Computed values

According to DFT (r2SCAN), LuOs2Ge2 (I4/mmm) has a lowest ω_opt(Γ) (< 0 if imaginary) of 70.69 cm^-1. According to DFT (r2SCAN), HfSiGe2O8 (P-1) (ordered, space group P-1, 67% unlike pairs) has an E − E(C2/m order, 67% unlike pairs) of 18.94 meV/atom. At the r2SCAN+rVV10 level, La2Ni2O7 (Fd-3m) shows a ΔE_f of -2.1 eV atom⁻¹. At the MACE-MPA-0 (machine-learned potential) level, ZrSiC2 (P3m1) ((0001) biaxial strain, ε = +0.75%) shows a cell volume per atom of 14 Å³/atom. According to DFT-PBEsol, LaNiGa5 (P4/mmm) has a cell volume per atom of 18 Å³/atom. According to SOGGA, Sc2Mn3Fe (P63/mmc) has a cell volume per atom of 13 Å³/atom. According to HSEsol, Fe7Ga (I4/mmm) has a net spin moment of 2.5 μB/atom. At the MACE-MPA-0 (machine-learned potential) level, Pb3SiO (Pm-3m) shows a ΔE_f of -0.1 eV atom⁻¹. According to hybrid DFT (HSE06), Al3VC2P2 (P-3m1) has a calculated energy gap of 0.0 eV. At the DFT-PBEsol level, ordered Mg0.2Cd0.4Hg0.4Te (C2/m) (at p = 4 GPa) shows a calculated energy gap of 0.0 eV. At the PBE0-1/3 level, ordered Cd0.6Zn0.4Se0.8Te0.2 (Imm2) shows a cell volume per atom of 27 Å³/atom. According to DFT-PBEsol, ScInO3 (P63/mmc) has a ΔE_f of -2.6 eV atom⁻¹.